First-principles data

[B2GP-PLYP-D3(BJ)//ωB97X-D3(BJ)] gas-phase dissociative ionization e⁻ + Sb(SMe)3 → Sb(SMe)2⁺ + SMe + 2 e⁻ (remark: not checked against measurements): thermodynamic threshold energy at 0 K = 9.18 eV
[HSE06-D3//r2SCAN+rVV10] SiMe3(NMe2) adsorbed on fluorinated bixbyite In2O3(111), with 10.1 F per nm², undissociated, 0.56 molecules/nm² (remark: not checked against measurements; one of several forms of this termination): energy of adsorption, negative when adsorption is favorable = -1.38 eV
[r2SCAN] alpha-GaN, Al–Be defect pair (Al_Ga–Be_i), charge +2, Cs symmetry, local vibrational mode: the 7th highest of 10 found about its light atoms, in a phonon gap (remark: further local modes may be missing): normalized kinetic energy distribution (KED) weight in the mode for a neighboring N atom 1.68 Å away from the defect's Be = 0.31, fraction of the mode's kinetic energy on an N atom 1.67 Å from the defect's Be (larger fraction of 2 such atoms) = 0.30, fraction of the mode's kinetic energy localized on the defect's Be atom = 0.16, mode KE fraction on one Ga at 2.26 Å from defect Be (higher of 2 values) = 0.05, lesser of the fractional contributions to the mode kinetic energy from the 2 Ga neighbours 2.26 Å away from the Be of the defect = 0.04, mode kinetic energy fraction on N at 1.67 Å from the defect Be atom (lower value of 2 such neighbors) = 0.04
[PBEsol on r2SCAN geometries] MoC in No. 187, Rh diffusing by the vacancy mechanism, substitutional on the C site, paired with a C vacancy, chemical potentials limited by the elemental phases or spontaneous vacancy formation, competing compounds neglected (remark: the same calculation in r2SCAN missed its lab check; an upper bound; diffusion in real samples may be far faster): Mo-rich activation energy for diffusion via equilibrium vacancies = 3.46 eV, C-rich activation energy for diffusion via equilibrium vacancies = 3.91 eV